transition-state theory on rev-vdW-DF2//r2SCAN+rVV10 run on amorphous HfO2 film surface with an areal OH density of 6.7/nm², reaction O-[C4H12NSi]* + HfCpCl3 → O-Hf(C5H5)Cl2* + [C4H12NSi]Cl (HfCpCl3 = trichloro(cyclopentadienyl)hafnium) at a full inhibitor layer of bis(dimethylamino)dimethylsilane (bound by SiMe2(NMe2)2 + H* → SiC4H12N* + C2H7N; 1.7 per nm²), less one molecule per cell,, 1.19 nm² supercell, gas pressure 10 Pa (remark: not checked against measurements; one patch of a glass that a learned potential made; with estimated vibrations) finished: log10 of the rate constant of the reaction from the adsorbed state in s⁻¹ (250 °C) = -7.8
transition-state theory on rev-vdW-DF2//r2SCAN+rVV10 run on bare tungsten(110), reaction Hf(MeCp)2Me(OMe) → Hf(MeCp)2(OMe)* + Me* (Hf(MeCp)2Me(OMe) = methoxo(methyl)bis(methylcyclopentadienyl)hafnium) at a full inhibitor layer of (dimethylamino)trimethylsilane (bound by SiMe3(NMe2) → SiC5H14N* + ½ H2; 2.0 per nm²), 1.48 nm² supercell, gas pressure 10 Pa (remark: not checked against measurements; an unconfirmed saddle; the inhibitors move aside, over an unknown barrier; with estimated vibrations) finished: log10 of the rate constant of the reaction from the adsorbed state in s⁻¹ (250 °C) = -6.9
transition-state theory on rev-vdW-DF2//r2SCAN+rVV10 run on amorphous SiO2 with 4.1 OH per nm², reaction Ru(acac)2(CO)2 → Ru(acac)2(CO)* + CO (Ru(acac)2(CO)2 = bis(acetylacetonato)dicarbonylruthenium) at a full inhibitor layer of bis(dimethylamino)dimethylsilane (bound by SiMe2(NMe2)2 + H* → SiC4H12N* + C2H7N; 2.1 per nm²), 1.45 nm² cell, gas at 10 Pa (remark: not checked against measurements; one patch of a glass that a learned potential made; the slab has a lower form; with estimated vibrations) finished: log10 of the rate constant of the reaction from the adsorbed state in s⁻¹ (250 °C) = -12.6
transition-state theory on optB88-vdW//r2SCAN+rVV10 run on a-Si3N4 slab terminated by NH2 (4.3 nm⁻²) and NH (4.3 nm⁻²), reaction [C2H3O2]* + HfCp(NMe2)3 → NMe2* + [C2H3O2]Hf(C5H5)(NMe2)2 (HfCp(NMe2)3 = (cyclopentadienyl)tris(dimethylamido)hafnium) at a full inhibitor layer of acetic acid (bound by AcOH + NH2* → C2H3O2* + NH3; 4.3 per nm²), less one molecule per cell,, 1.16 nm² supercell, gas pressure 10 Pa (remark: not checked against measurements; from a constrained structure, not a true saddle; its edge-sharing tetrahedra may be unusually reactive; one patch of a glass that a learned potential made; the slab has a lower form; with estimated vibrations) finished: log10 of the rate constant of the reaction from the adsorbed state in s⁻¹ (250 °C) = -6.0
transition-state theory on optB88-vdW//r2SCAN+rVV10 run on amorphous Al2O3 with 7.2 OH per nm², carrying the product of MoCl5 → MoCl4* + Cl* (with one of the surface's O pulled off it and onto the Mo in the product's settled form, so that the unit has no bond to the surface), reaction MoOCl4* + H2 → MoHCl4(OH)*, 1.11 nm² cell, gas at 10 Pa (remark: not checked against measurements; one patch of a glass that a learned potential made; the precursor's own reaction is doubtful; the slab has a lower form; with estimated vibrations) finished: log10 of the rate constant of the reaction from the adsorbed state in s⁻¹ (250 °C) = -8.8
transition-state theory on rev-vdW-DF2//r2SCAN+rVV10 run on bare ruthenium(0001), reaction Ta(NtBu)(NMe2)3 → Ta(NtBu)(NMe2)2* + NMe2* (Ta(NtBu)(NMe2)3 = (tert-butylimido)tris(dimethylamido)tantalum) at a full inhibitor layer of (dimethylamino)trimethylsilane (bound by SiMe3(NMe2) → SiC5H14N* + ½ H2; 1.9 per nm²), 1.57 nm² supercell, gas pressure 10 Pa (remark: not checked against measurements; from a constrained structure, not a true saddle; the inhibitors move aside, over an unknown barrier; with estimated vibrations) finished: log10 of the rate constant of the reaction from the adsorbed state in s⁻¹ (250 °C) = -8.3
transition-state theory on optB88-vdW//r2SCAN+rVV10 run on bare Mo(110), reaction MoCl5 → MoCl5* (between the inhibitors) at a full inhibitor layer of butanal (bound by butanal → C4H7O* + ½ H2; 5.9 per nm²), less one molecule per cell,, 1.54 nm² cell, gas at 10 Pa (remark: not checked against measurements; each molecule is taken to wait as the bound ion; from a constrained structure, not a true saddle; the adsorbed precursor is ionized, so this holds only at about one per cell; the inhibitors move aside, over an unknown barrier; the top may be a constrained point on the way into the layer; with estimated vibrations) finished: log10 of the rate constant of the reaction from the adsorbed state in s⁻¹ (400 °C) = 9.5